Computed values

According to transition-state theory on rev-vdW-DF2//r²SCAN+rVV10, the reaction N-H* + Ru(EtCp)2 → N-Ru(EtCp)* + EtCpH (Ru(EtCp)2 = bis(ethylcyclopentadienyl)ruthenium) at a full inhibitor layer of trichloro(propyl)silane (bound by Si(nPr)Cl3 + H* → SiC3H7Cl2* + HCl; 2.6 per nm²), less one molecule per cell, on non-crystalline Si$_3$N$_4$ with 4.3 surface NH$_2$ and 4.3 surface NH per square nanometer (1.16 nm² surface unit cell, gas-phase pressure of 10 Pa) (remark: not checked against measurements; its edge-sharing tetrahedra may be unusually reactive; one patch of a glass that a learned potential made; the slab has a lower form; with estimated vibrations) has an Arrhenius activation energy E$_a$ with the adsorbed state as initial state, T = 250 °C of 3.59 eV, a log10 of the first-order rate constant for reaction of the adsorbed species, in s⁻¹, at 250 °C of -21.6, a decadic logarithm of the reverse reaction rate constant, k in s⁻¹, at 250 °C of 6.4 and a lg of the reactive collision probability at the surface at 250 °C of -34.5.

At the transition-state theory on rev-vdW-DF2//r²SCAN+rVV10 level, the reaction HfCp(NMe2)3 → C11H22HfN3* + H* (by C-H scission; HfCp(NMe2)3 = (cyclopentadienyl)tris(dimethylamido)hafnium) at a full inhibitor layer of methanesulfonic acid (bound by MeSO3H → CH3SO3* + ½ H2; 5.7 per nm²) on bare Ru(0001) (1.57 nm² cell, gas at 10 Pa) (remark: not checked against measurements; a higher saddle may lie on the way; an inhibitor lifts off the surface, over an unknown barrier; includes a rearrangement of the surface; the inhibitors move aside, over an unknown barrier; with estimated vibrations) shows an Arrhenius activation energy E$_a$ with the adsorbed state as initial state, T = 250 °C of 0.96 eV, a log10 of the first-order rate constant for reaction of the adsorbed species, in s⁻¹, at 250 °C of -0.9 and a lg of the reactive collision probability at the surface at 250 °C of -14.9.